DFT results

HSE run on B interstitial near the SiO2/Si3N4 interface, 1.1 Å into the amorphous Si3N4 from interface 2, bonded to 1 N + 2 O at charge +3, bonded to 1 N + 1 O + 1 Si at charge -1 (remark: one site in one model; shallow levels aren't counted; includes a wider rearrangement of the stack; its rebonding leaves an atom further out short of a bond) finished: stable charge state at the a-Si3N4 VBM = 3 e, equilibrium defect charge in the n-type limit, E_F = E_C of amorphous Si3N4 = -1 e